First-principles data

r2SCAN meta-GGA predicts that RbNaS2O7 [P-1] has a net magnetic moment of 0.00 μB per atom.
HSE06 hybrid DFT gives tellurium(IV) fluoride [P212121] a theoretical band gap of 5.87 eV.
r2SCAN+rVV10 predicts that a neutral Ag vacancy in Y2AgTe [Cmcm] (Ag-rich) has a formation energy of 1.53 eV.
r2SCAN meta-GGA predicts that perovskite CaRhO3 has a theoretical band gap of 0.00 eV.
r2SCAN meta-GGA predicts that Ti36Ni [P-3m1] (no spin) has a volume of 17.2 Å³ per atom.
HSE06 hybrid DFT predicts that MnGe2Se4 [P21/m] has a theoretical least direct gap of 1.21 eV.
the study of adsorption in HSE06+D4 (starting from r2SCAN's structures) predicts that the (010) surface plane of sodium tetrachlorobismuthate [P2/c] (slab: large) has an adsorption energy of N2 by HSE06+D4 of -0.18 eV.
the study of doping limits (r2SCAN, against HSE06's band edges) predicts that CdGa2SnAs4 [I-42m] has a n-type doping limit below the conduction-band bottom of -0.32 eV and a p-type doping limit above the valence-band top of 0.15 eV.
a learned potential, on slabs that it relaxed and DFT didn't gives Mn7F16 [C2/m] a mean surface energy of the equilibrium shape, from slabs that a learned potential relaxed and DFT didn't of 0.40 J/m², a share of the equilibrium shape on its main form of face, from slabs that a learned potential relaxed and DFT didn't of 50 %, a flatness of the equilibrium shape, from slabs that a learned potential relaxed and DFT didn't of 2.32, an elongation of the equilibrium shape, from slabs that a learned potential relaxed and DFT didn't of 1.15 and a sphericity of the equilibrium shape, from slabs that a learned potential relaxed and DFT didn't of 0.80.
r2SCAN meta-GGA predicts that Tb2PtZn [Fm-3m] has a density of 11.06 g/cm³, an energy above competing phases of 45 meV/atom and a states at Fermi level of 0.43 per eV per atom.
r2SCAN+rVV10 predicts that ZrCd7Sn8Sb8As8 [P1] has a net magnetic moment of 0.00 μB per atom.
r2SCAN meta-GGA predicts that HgZnSiS4 [I-4] has a volume of 22.7 Å³ per atom.
HSE06 hybrid DFT gives Al7SbSi16O42(O2)3 [P1] a theoretical band gap of 5.56 eV.
r2SCAN meta-GGA gives Mg14AgIn [P4/mmm] a bulk modulus of 43 GPa.
r2SCAN meta-GGA predicts that HfRe2 [P63/mmc] has a density of 17.83 g/cm³, an energy above competing phases of -127 meV/atom, a cohesive energy of 7.59 eV/atom and a states at Fermi level of 0.67 per eV per atom.
HSE06 hybrid DFT gives InGa2AlO6 [C2/c] a theoretical band gap of 3.84 eV.
r2SCAN meta-GGA predicts that the (12-32) surface of MoCr7 [R-3m] (no spin) has a surface energy of 3.52 J/m².
HSE06 hybrid DFT gives Bi2SnTe4 [R-3m] a theoretical least direct gap of 0.96 eV.
r2SCAN meta-GGA gives Hf8C5 [R-3m] a net magnetic moment of 0.00 μB per atom.
r2SCAN meta-GGA predicts that the (211) surface plane of tetragonal TaRu has a surface energy of 2.50 J/m².
r2SCAN+rVV10 predicts that CsSb2F7 [C2/c] has a shear modulus of 12 GPa and a Young's modulus of 31 GPa.
r2SCAN meta-GGA predicts that Sc2MgC [R-3m] has a formation energy of -0.45 eV per atom.
r2SCAN meta-GGA gives WNi6Al [P4/mmm] a bulk modulus of 231 GPa.
DD-r2SCANH with spin-orbit coupling predicts that ZnBeSi2N4 [Pc] has a theoretical band gap of 6.89 eV.